Simulation summary

formula, symmetry, theory, remark, Wiedemann–Franz estimate of κ_e at room temperature [W/(m K)], B/G, P-wave velocity V_P [km s⁻¹], speed of sound (transverse waves) [km s⁻¹], average elastic wave velocity v_m [km s⁻¹], characteristic Debye temperature Θ [K], minimal lattice thermal conductivity (k_min) [W/(m K)]
Y2NiZnSi2, Pmm2, r2SCAN meta-GGA, "metallic, and in good metals electrons carry most of the heat", 24, 1.66, 5.90, 3.42, 3.79, 423, 1.0